r2SCAN predicts that the (110) surface of Mg3La4Sc (P4/mmm) (13.7 Å film) has a density of states within about 0.2 eV of the Fermi level of 1.255 states/eV per atom.
HSE06 gives a neutral nickel vacancy (site 2 of 2) in PtNi6Ge (P-6m2, hexagonal) (24-atom simulation cell) a density of states within about 0.4 eV of the Fermi level of 0.346 states/eV per atom, a spin polarisation near the Fermi level of -28.35 %, a net spin moment of the cell of 13.82 μB and a largest spin moment on one atom of 0.926 μB.
r2SCAN gives InAsO4 (Cmcm, orthorhombic) a lattice constant a of 5.587 Å, a lattice constant b of 8.201 Å and a lattice constant c of 6.863 Å.
PET-OMat-S (machine-learned potential) predicts that the (100) surface of PdTe5 (P2/m) (15.3 Å film) has a surface energy of 0.2 J/m2.
PBEsol predicts that CoNiCu4 (Cm, monoclinic) has a lowest optical phonon at the zone centre (negative if imaginary) of 113.0 cm⁻¹.
HSE06 predicts that Ag4Hg2SiGeS2Te6 (Cm, monoclinic) has a computed band gap of 0.8 eV.
PBEsol predicts that the (11-20) surface of BaIrSbO6 (P312) (5.3 Å film) has a surface energy of 0.8 J/m2.
SCAN+rVV10 gives L12 MgPt3(111) (4.5 Å thick) a work function of 5.0 eV.
r2SCAN gives a neutral bromine interstitial in Al2Te2ClBr (Cm, monoclinic) (36-atom supercell, elemental reference states) (remark: doubtful: it includes the strain energy of another functional's geometry) a defect formation energy of 0.6 eV.
PBEsol+DMFT predicts that neutral rhodium on the manganese site in NbMnRh6 (P4/mmm, tetragonal) (32-atom simulation cell) has a largest lasting moment of a d shell in the paramagnet of 3.785 μB and a largest instantaneous moment of a d shell of 3.924 μB.
HSE06 predicts that a beryllium substitutional on cobalt in FeSi-type CoSi (1 in every 16 substituted) (remark: doubtful: it includes the strain energy of another functional's geometry) has a substitution energy of 1.4 eV.
HSE06 predicts that CsHIF7 (P-1) has a computed widest gap near the Fermi level of 6.635 eV and a computed gap between filled and empty levels of 6.635 eV.
PET-OMAD-S (machine-learned potential) gives Mg4Pd6SnPb (C2/m, monoclinic) a volume of 16 Å³/atom.
r2SCAN predicts that the (100) surface of V4WRu (Cmmm) (8.4 Å film) has a work function of 4.7 eV.
PBEsol gives Ta2Nb3C2N3 (P3m1, trigonal) a density of states within about 0.4 eV of the Fermi level of 0.441 states/eV per atom.
LDA predicts that VPd(001) (P4/nmm, tetragonal) (17.8 Å thick) has a work function of 5.0 eV.
rev-vdW-DF2 gives a neutral Se vacancy in Y8SbTe4Se3 (R-3m) (32-atom cell) a density of states within about 0.4 eV of the Fermi level of 0.534 states/eV per atom.
r²SCAN+SOC predicts that an antimony substitutional on bismuth in Zr6CuBi2 (P31m, trigonal) (1 in every 6 substituted) has a density of states within about 0.4 eV of the Fermi level of 0.754 states/eV per atom.
r2SCAN gives a neutral Zn vacancy (site 2 of 3) in Pt4AgZn5 (P4/mmm) (40-atom cell) a density of states within about 0.4 eV of the Fermi level of 0.230 states/eV per atom.
r2SCAN predicts that an aluminum substitutional on silicon in MgScAu2Si2 (Amm2, orthorhombic) (1 in every 8 substituted) has a lattice constant a of 6.860 Å, a lattice constant b of 4.217 Å, a lattice constant c of 7.301 Å, a mean distance from the doped site to its 7 nearest neighbours of 2.737 Å and a change in volume per atom of 0.653 %.
optPBE-vdW gives LaInO (P4/nmm, tetragonal) a density of states within about 0.4 eV of the Fermi level of 0.450 states/eV per atom.
HSE06 gives a neutral silicon vacancy (site 4 of 6) in Si8C7Ge (Pmm2, orthorhombic) (32-atom simulation cell) a density of states within about 0.4 eV of the Fermi level of 0.095 states/eV per atom.
r2SCAN gives TiRh2Sn(100) (I4/mmm, tetragonal) (8.2 Å thick) a surface energy of 2.0 J/m2.
PBEsol gives a neutral selenium vacancy (site 2 of 7) in Cd5Zn3SSe7 (R3m, rhombohedral) (48-atom supercell, elemental reference states) a defect formation energy of 2.4 eV.
HSE06 gives Ag5CuSn2 (Fmm2, orthorhombic) a density of states within about 0.4 eV of the Fermi level of 0.235 states/eV per atom.
r2SCAN predicts that In4AlP4Sb (Cm, monoclinic) has an energy of formation of -0.3 eV/atom.
WC gives BeZnTe2 (Pmc21) a mean electron mass of 0.32 m_e.
r2SCAN predicts that the (010) surface of TiPtGe2 (Pmc21) (19.3 Å film) has a density of states within about 0.2 eV of the Fermi level of 0.551 states/eV per atom.
PBEsol+DMFT predicts that a boron substitutional on carbon in KNiAu3C6N6 (P312, trigonal) (1 in every 12 substituted) has a largest lasting moment of a d shell in the paramagnet of 1.780 μB and a largest instantaneous moment of a d shell of 1.854 μB.
PBEsol predicts that CsCaHClF (Pmmm) has a volume of 23 Å³/atom.
r2SCAN gives N substituting for S (site 2 of 3) in Cu3AsS4 (Pmn21) (1 in 16) a lattice constant a of 7.303 Å, a lattice constant b of 6.349 Å, a lattice constant c of 6.056 Å, a mean distance from the doped site to its 4 nearest neighbours of 1.930 Å and a change in volume per atom of -3.010 %.
r2SCAN predicts that a manganese substitutional on tin in CaLa2SnN (P2/m, monoclinic) (1 in every 6 substituted) has a lattice constant a of 4.947 Å, a lattice constant b of 5.100 Å, a lattice constant c of 5.108 Å, a mean distance from the doped site to its 12 nearest neighbours of 3.548 Å and a change in volume per atom of 0.335 %.